Computed values

## Al3GaLu4O12 in R3
MS2 results
remark: doubtful: it includes the strain energy of another functional's geometry
formation energy per atom: -3.3 eV atom⁻¹

## L12 In3Y (111) surface, 5.3 Å thick layer
r²SCAN+rVV10 results
E_vac − E_F: 3.6 eV

## AgInNi (100) surface in I4mm, 6.3 Å thick layer
PET-OMat-S (machine-learned potential) results
γ_surf: 0.9 J/m²

## NaS2Y (11-20) surface in R-3m, 8.0 Å thick layer
DFT-PBE results
valence band maximum below the vacuum level: 5.1 eV

## Au2LaSi2 (100) surface in I4/mmm, 8.8 Å thick layer
DFT-PBE results
DOS within ~0.2 eV of E_F: 0.530 states/eV per atom

## Ga2SSe, neutral missing Ga atom (next to 1 Ga and 3 Se) in a sheet, supercell size: 36 atoms
DFT-PBEsol results
remark: doubtful
valence band maximum below the vacuum level: 5.8 eV

## InSb (110) surface, 11.5 Å thick layer
DFT-PBEsol results
valence band maximum below the vacuum level: 4.5 eV
measured: ionisation energy 4.77 eV (single crystal, (110) face, photoelectric threshold)

## AlGaS3 in Cm
rev-vdW-DF2 results
remark: doubtful: it includes the strain energy of another functional's geometry
formation energy per atom: -0.9 eV atom⁻¹

## Ge3N16Si9 in P1, neutral missing N atom (site 6 of 16), supercell size: 28 atoms
DFT-PBEsol results
remark: doubtful
total spin moment m_s of the cell: 0.500 μB
largest local spin magnetic moment μ_spin: 0.080 μB

## In3Ga2As5 in Imm2, (100) surface, 8.4 Å film
PBE0 results
theoretical minimum direct band gap: 2.255 eV

## CsF4H2K in I422, neutral missing Cs atom, 32-atom simulation cell, -1.5% equibiaxial strain parallel to (001)
DFT-PBEsol results
total spin moment m_s of the cell: 1 μB
largest local spin magnetic moment μ_spin: 0.080 μB

## CGa2O in R3m
DFT (r2SCAN) results
DOS within ~0.2 eV of E_F: 0.108 states/eV per atom

## InPt5Si in P4/mmm, substitutional Sb on the Si site, 1 out of 4
DFT (LDA) results
remark: doubtful
DOS within ~0.4 eV of E_F: 0.335 states/eV per atom

## Cl3CsSr (110) surface in Cmcm, 16.5 Å thick layer
MACE-MPA-0 (machine-learned potential) results
γ_surf: 0.3 J/m²

## WCrSi4 in C2/m, (100) surface, 7.7 Å film
DFT-PBE results
remark: doubtful
DOS within ~0.2 eV of E_F: 0.623 states/eV per atom

## GaNbS2Se2 in Pm, sheet, 2 layers
r²SCAN+D3(BJ) results
mean NN distance: 2.394 Å
thickness t measured between outermost atomic centres: 9.105 Å
mean interlayer spacing ⟨d⟩: 5.971 Å

## HfLaNaO6Zr in Cm
SevenNet-0 (machine-learned potential) results
formation energy per atom: -3.2 eV atom⁻¹

## Sc3InN4 in P4/mmm
DFT-PBEsol results
lattice parameter a: 3.185 Å
lattice parameter c: 9.076 Å
volumetric mass density: 5.513 g/cm3
mean NN distance: 2.222 Å
minimum interatomic distance: 2.190 Å

## AlGa2InO6 in Cm, substitutional Zn on the Ga site (4-fold site), 1 out of 8
hybrid DFT (HSE06) results
theoretical largest energy gap near the Fermi level: 2.834 eV
theoretical occupied-unoccupied gap: 0.407 eV
total spin moment m_s of the cell: 1 μB
largest local spin magnetic moment μ_spin: 0.573 μB

## Ba3Ca3K2 in R3m
DFT-PBE results
volume: 56 Å³/atom

## Al4Ti, thin (001)-oriented layer, parent-cubic {310} orientation, thickness of about 10 Å, with replacement of the outermost aluminum by nickel
DFT-PBE results
DOS within ~0.2 eV of E_F: 0.823 states/eV per atom

## InN2Sc (110) surface in P4/mmm, 4.5 Å thick layer
DFT (LDA) results
mean NN distance: 2.167 Å
film thickness measured between the outermost atomic centers: 2.352 Å
minimum interatomic distance: 2.074 Å

## In3Ga2AlP6 in C2, (100) surface, 12.0 Å film
DFT-PBE results
remark: doubtful: it includes the strain energy of another functional's geometry
γ_surf: 0.7 J/m²

## Mg2TiGeO6 in R3, neutral Mg vacancy (site 2 of 2), 40-atom cell, from the pure elements
SevenNet-0+D3(BJ) (machine-learned potential) results
defect formation enthalpy ΔH_f: 8.5 eV